Calculated properties

Calculations on Ag3Cu/Pt/Au(111) at 200 °C with PBE yield an εd − EF of -3.51 eV, a lowest swap energy with the first subsurface layer of 0.02 eV, a ν(C–O) of atop CO of 2024 1/cm and a desorption temperature T_des of 328 K.